DFT results

Within RPBE ΔSCF on r²SCAN+rVV10 geometries, an O atom (in CO; bonded to C) of reacted COS (split into CO (on Ru) and S (on Al and Ru)) on bare (110) face of RuAl (surface concentration Γ = 1.00 nm⁻²) (remark: its lab check passed, but had no case like this; other products may be lower) is found to have an O 1s binding energy (referenced to the Fermi level, calibrated to one measured line) of 531.70 eV.
Al0.75Sc0.25N, layered hexagonal, buckling suppressed by constraint, Zr dopant on 12.5% and compensating V_cation on 4.17% of cation sites (σ = 0, single SQS configuration, Al28Sc12Zr6N48) was studied in HSE06 on r²SCAN+rVV10 geometries (remark: this method missed its lab check), where its computed band-gap energy (counting any defect levels) equals 2.74 eV.
Within HSE06-D3(BJ)//r²SCAN+rVV10, the reaction Si2H6(g) → SiH3* + SiH3* (dissociative adsorption; the two halves go to facing atoms of two dimer rows) at whichever two nearby dimer atoms give the lowest path (bare Si and bare Si) on clean Si(001)-2×1 (4-dimer supercell) (in-plane supercell area 1.18 nm²) (remark: r2SCAN+rVV10 missed its lab check on barriers; a spin crossing wasn't calculated; a state with two lone dangling bonds may have a lower, spin-polarized form) is found to have a forward reaction barrier from the adsorbed state of 0.43 eV, a transition-state energy relative to the separated reactants of -0.40 eV and an effective energy barrier (largest climb from any state to any later state on the path) of 0.43 eV.
An N atom (in C2H6N; bonded to 2 C, and to 2 Mo of the surface) of the adsorbed product of the step Hf(NMe2)4 → Hf(NMe2)3* + NMe2* on Mo(110) (clean surface) (surface concentration Γ = 0.89 nm⁻²) was studied in PBEsol ΔSCF on r²SCAN+rVV10 geometries (remark: its lab check passed, but had no case like this; the product may have lower forms), where its N 1s binding energy (referenced to the Fermi level, calibrated to one measured line) equals 398.68 eV.
Within transition-state theory with Eckart tunneling on r²SCAN-D4//ωB97X-D3(BJ), the gas-phase reaction TaI5 + CH3OH → Ta(CH3O)I4 + HI (remark: the same calculation in ωB97M-V missed its lab check on rates) is found to have a log10(k∞/cm³ molecule⁻¹ s⁻¹) at 100 °C of -12.9, a log10(k∞/cm³ molecule⁻¹ s⁻¹) at 200 °C of -13.1, a log10(k∞/cm³ molecule⁻¹ s⁻¹) at 300 °C of -13.3 and a log10(k∞/cm³ molecule⁻¹ s⁻¹) at 400 °C of -13.3.
HF-mediated Ga–P bond scission in the GaP model cluster Ga(OH)2(H2O)-PH2 in water (no further explicit waters, etchant at 1 mol/L, a path on which the metal first binds the new group) was studied in ωB97M-V/SMD//B3LYP-D4 (remark: this method missed its lab check; the metal has fewer neighbors than in many solids, so may react far more easily than its film; the metal may hold too few waters; ωB97M-V's barriers on metals are below measured ones), where its maximum Gibbs energy rise from the reactants or any minimum to a later transition state at 25 °C equals 81.0 kJ mol⁻¹ and its lg(k/s⁻¹) per bond from Eyring theory at 25 °C and c(etchant) = 1 mol/L equals -1.4.
Within rev-vdW-DF2, Rh(acac)3 adsorbed on Rh(111) precovered with 3.8 NH per nm² (1.57 nm² cell, acac: acetylacetonate) is found to have a net QTAIM charge on the adsorbate of -0.91 e, a ΔWF on adsorption of -0.79 eV and a wavenumber of the stiffest harmonic adsorbate mode of 3108 cm⁻¹.
Within r²SCAN+rVV10, wurtzite Al0.75Sc0.25N with Y on 16.7% of the cation sites ((0001) film at +1% biaxial strain, one quasi-random Al28Sc12Y8N48 cell, uniform polarization reversal through the layered hexagonal structure) (remark: not checked against measurements) is found to have a switching barrier Eb of 184.8 meV per formula unit and a ΔE between final and initial polarization states, E_final − E_initial, with dopants kept on their original sites of -0.7 meV per formula unit.
orthorhombic LaNiC2 (Amm2) (r2SCAN-optimized geometry with lattice parameters a < b < c) was studied in LAK + Boltzmann transport with a constant mean free path (remark: not checked against measurements), where its transverse ordinary magnetoresistance Δρ/ρ0 (three-axis mean, B × mean free path = 100 T·nm) equals 0.41 %, its transverse ordinary magnetoresistance Δρ/ρ0 (three-axis mean, B × mean free path = 1000 T·nm) equals 24 %, its longitudinal orbital magnetoresistance Δρ/ρ at Bℓ = 100 T nm, averaged over three axes equals 0.26 % and its longitudinal orbital magnetoresistance Δρ/ρ at Bℓ = 1000 T nm, averaged over three axes equals 15 %.
Within B2GP-PLYP-D3(BJ)//ωB97X-D3(BJ), electron-impact dissociative attachment of SiHCl2I gas forming SiCl2I and H⁻ (remark: not checked against measurements) is found to have an Eth (thermochemical, 0 K) of 3.15 eV.
Within RPBE//r²SCAN+rVV10, the reaction hexyne → C6H9* + H* (by C-H scission, with the H going to the surface's N; hexyne = 3-hexyne) on bare (100) face of TiN (in-plane cell area 1.16 nm²) (remark: r2SCAN+rVV10 missed its lab check on barriers) is found to have a transition-state energy relative to the adsorbed state of 1.23 eV and a transition-state energy relative to the separated reactants of 1.56 eV.
Within ωB97X-D3(BJ), the transition state of the gas-phase reaction RuCp2 + Si(OH)3(Si(OH)3) → Ru(Si(OH)3)Cp + Si(OH)3(cyclo[CHCHCHCHCH]) (singlet path, step 2 of 2; second reactant: a molecular model of an oxygen vacancy, which is an Si-Si bond; surface modeled: silica) is found to have a silicon–carbon distance for the bond that the reaction forms of 1.99 Å and a Si–C Mayer BO (bond made in the reaction) of 0.76.
Within HSE06 on r²SCAN geometries, an O atom (bonded to 2 In and 1 Zn; 3.09 Å from the defect) at an O vacancy (charge 0; the missing O was bonded to 3 In and 2 Zn; nearest metals In at 1.5 Å, Zn at 2.2 Å, Zn at 2.3 Å, In at 2.6 Å and In at 2.6 Å) in amorphous indium zinc oxide with an atomic In:Zn ratio of 1:5 (remark: such values missed their lab check; a learned potential made the glass; the sign means little, as η is near 1) is found to have a ¹⁷O C_Q of 5.13 MHz.
Within scalar-relativistic Hartree-Fock, a free pair of neutral molybdenum and silver atoms (zero of energy at infinitely separated atoms, lowest electronic state obtained) (remark: not checked against measurements) is found to have an interaction energy ΔE_int at 1.3 Å of 59.07 eV, an interaction energy ΔE_int at 1.4 Å of 40.81 eV, an interaction energy ΔE_int at 1.5 Å of 28.21 eV, an interaction energy ΔE_int at 1.6 Å of 19.63 eV, an interaction energy ΔE_int at 1.8 Å of 9.691 eV and an interaction energy ΔE_int at 2 Å of 4.505 eV.
Within scalar-relativistic r²SCAN, a free pair of neutral neon and lanthanum atoms (lowest state found, φ defined by V(r) = (Z_1Z_2e²/4πε_0r)φ(r)) (remark: not checked against measurements; r2SCAN's free La atom has a configuration that isn't the lowest in CCSD(T)) is found to have a Coulomb screening function at an internuclear distance of 2.6 Å of 6.45e-05, a Coulomb screening function at an internuclear distance of 2.8 Å of 3.67e-05 and a Coulomb screening function at an internuclear distance of 3 Å of 2.25e-05.
the reaction SiN* → N* + Si* on Ir(211) was studied in optB88-vdW//rev-vdW-DF2 (remark: not checked against measurements), where its ΔE_rxn (species adsorbed separately) equals -0.55 eV.
The reaction H* + H* → H2(g) (recombinative desorption) at the two atoms of one dimer (Si-H and Si-H) on Si(001)-2x1:H containing one surface Ge atom, placed at the closest like site that is not a bonded neighbour of the reaction site (in-plane supercell area 2.36 nm²) was studied in HSE06-D3(BJ)//r²SCAN+rVV10 with a ωB97M-V cluster correction (remark: not checked against measurements), where its reaction energy with products at infinite separation equals 2.30 eV, its ΔE(ads. products), pre-desorption reaction energy equals 2.22 eV and its desorption energy of the gaseous product equals 0.08 eV.
Within PBEsol on HSE06 geometries, Ca substituting for In (Ca_{In}) in bixbyite In2O3 (Ia-3) (charge +1, spin 1, on the In site with 6 O at a mean 2.18 Å, about Ci symmetry, nucleus: In with 6 O at 2.11 to 2.24 Å, 2.23 Å from the atom with the most spin, mean of 2 alike) (remark: a lower, rearranged state exists) is found to have an indium-115 quadrupole coupling constant eQV_zz/h of 148 MHz and a spin density integrated over the atom's Voronoi cell of -0.004 electrons.
An ordered monolayer of the thiol C12H26S (R-SH → RS* + H*, R = dodecyl, H* on a surface anion) on clean α-Al2O3(0001) surface (areal density 2.56 nm⁻², 1-molecule supercell) was studied in BEEF-vdW on rev-vdW-DF2 geometries (remark: this kind of calculation missed its lab check; such changes were mostly too negative), where its Φ_coated − Φ_uncoated (step in E_vac at zero band bending) equals 1.08 eV.
electron-impact dissociative attachment of BClBr gas forming BBr and Cl⁻ was studied in CCSD(T)//ωB97X-D3(BJ) (remark: not checked against measurements), where its Eth (thermochemical, 0 K) equals -0.13 eV.
CH2C(C)CCHCHC(C)CCHO/Ru(0001) was studied in r²SCAN+rVV10//rev-vdW-DF2 (remark: the same calculation in rev-vdW-DF2 missed its lab check), where its formation energy taking CH4(g), H2O(g) and H2(g) as reference states equals 11.82 eV.
The initial uptake of RuO4 after the inhibitor methanesulfonic acid (100 Pa; a layer with a one-molecule gap in each cell wherever it stays, which leaves SiOCH with none) on pristine Cu(111) against a methylated amorphous SiO2 model of SiOCH bearing 2.8 Si-CH3 and 1.4 OH groups per nm² (10 Pa precursor partial pressure) was studied in transition-state theory on rev-vdW-DF2//r²SCAN+rVV10 (no better than guessing on published processes) (remark: this method missed its lab check on sticking probabilities; first steps on ideal surfaces, not a film's selectivity; one patch of a glass that a learned potential made; the limits are for a further step that takes 1 s or no time; the slab may have a lower form; this approach missed its lab check on selectivity; uptake on Cu(111) is rough; uptake on SiOCH may be too low), where its lower limit of log10 r_uptake(Cu(111)) − log10 r_uptake(SiOCH) at 150 °C equals -0.1, its lower limit of log10 r_uptake(Cu(111)) − log10 r_uptake(SiOCH) at 250 °C equals -2.4, its upper limit of the common logarithm of the uptake rate on Cu(111) divided by that on SiOCH, 150 °C equals 13.8 and its upper limit of the common logarithm of the uptake rate on Cu(111) divided by that on SiOCH, 250 °C equals 7.3.
Within DFT-r2SCAN, an O atom (bonded to 1 In, 1 Ga and 1 Zn; to 2 In, 1 Ga and 1 Zn without the defect; 2.42 Å from the defect) at interstitial H (charge +1; as a hydroxyl; nearest metals In at 2.6 Å, In at 2.6 Å, In at 2.7 Å, In at 2.8 Å and Zn at 3.5 Å) in amorphous oxide with a metal composition of In:Ga:Zn = 5:1:6 (remark: not checked against measurements; a learned potential made the glass; includes a lasting rearrangement of the glass; without the cell's charged background, about 0.2 eV higher per unit of positive charge; with the core hole its sign may differ) is found to have an O 1s XPS binding energy shift (initial-state approximation) referenced to the mean of all O sites in the defect-free film of 0.02 eV and an O 1s binding energy shift without final-state effects, relative to the same atom in the absence of the defect of -0.61 eV.
the homogeneous gas reaction in which RuF5 and Zn(C2H5)2 swap ligands to yield Ru(C2H5)F4 and Zn(C2H5)F was studied in r²SCAN-D4//ωB97X-D3(BJ) (remark: not checked against measurements), where its enthalpy of reaction at 298 K equals -221.3 kJ mol⁻¹.